Simulation summary

- AlN, sodium at the aluminum position, charge +2, spin 1, about C3v symmetry, nucleus: Al with 4 N at 1.87 to 1.91 Å, 3.25 Å from the atom with the most spin, mean of 3 alike: HSE06 (remark: the ground state is unsure; may be spin-contaminated; the isotropic part lacks core polarization) ²⁷Al principal hyperfine constant A<sub>ii</sub> (smallest in magnitude) 12.8 MHz, aluminum-27 A-tensor principal value ranked second by magnitude 13.8 MHz, largest-magnitude principal value of the ²⁷Al hyperfine tensor 15.1 MHz
- corundum (Al<sub>2</sub>O<sub>3</sub>), magnesium–carbon complex (Mg<sub>Al</sub>–C<sub>Al</sub>), charge +3, spin 3/2, about C1 symmetry, nucleus: Al with 6 O at 1.83 to 2.02 Å, 2.02 Å from the atom with the most spin: HSE06 (remark: the ground state is unsure; the isotropic part lacks core polarization) ²⁷Al principal hyperfine constant A<sub>ii</sub> (smallest in magnitude) -11.0 MHz, aluminum-27 A-tensor principal value ranked second by magnitude -11.0 MHz, largest-magnitude principal value of the ²⁷Al hyperfine tensor -11.5 MHz